First-principles data

compound; system; method; remark; core-level Hf 4f7/2 binding energy (from the vacuum level of the adsorbate-free surface, calibrated to one measured line) [eV]
clean m-HfO₂(1̄11); Hf atom (bonded to 3 N and 5 C, and to 2 O of the surface) of intact adsorbed HfCp(NMe2)3, coverage = 0.76/nm2; PBEsol ΔSCF on r2SCAN+rVV10 geometries; "its lab check passed, but had no case like this; its calibration, in a metal, may not carry over; less sure for a transition metal in a compound"; 20.85
α-cristobalite SiO₂ (101) with silanol number αOH = 4.9 nm⁻² (single silanols); "Hf atom (in C2H7HfO2; bonded to H and 2 O, and to 2 O of the surface) of the adsorbed product of the step O-Hf(OMe)3* → O-HfH(OMe)2* + H2C=O (earlier: Hf(OMe)4 monomer binds at O-H and loses OMe as MeOH), coverage = 0.61/nm2"; r2SCAN ΔSCF on r2SCAN+rVV10 geometries; "its lab check passed, but had no case like this; its calibration, in a metal, may not carry over; the product may have lower forms; less sure for a transition metal in a compound"; 22.30